Computed values

When the V_P defect in zinc blende indium(III) phosphide is calculated with DD-RSH-CAM (remark: further charges may be stable), the transition level (1+/1-) above E_v is 1.14 eV and the transition level (1+/1-) below E_c is 0.31 eV.
We ran r2SCAN with HSE06 band edges on C on N's site in InAl3N4 in Cm (site 2a at 0.69 0 0.69, in equilibrium with the phases into which the crystal would decompose) and found that its energy of formation for net charge +1 with the electron chemical potential at the VBM is 3.78 eV, its energy of formation for net charge 0 with the electron chemical potential at the VBM is 4.27 eV and its energy of formation for net charge -1 with the electron chemical potential at the VBM is 5.52 eV.
When the (001) surface of NiIr in C2/m (Ni termination above Ir) is calculated with r²SCAN, the average surface stress (f_xx + f_yy)/2 (positive in tension) is 1.0 N/m.
We ran r²SCAN on the (0001) surface of Ca3Rh4Al12 in P63/mmc (ending in 3 Al over Rh4Al2 and, on the other side, ending in Ca3Al4 over 3 Al) and found that its average surface energy is 1.47 J/m^2 and its mean tensile surface stress averaged over in-plane directions is 1.1 N/m.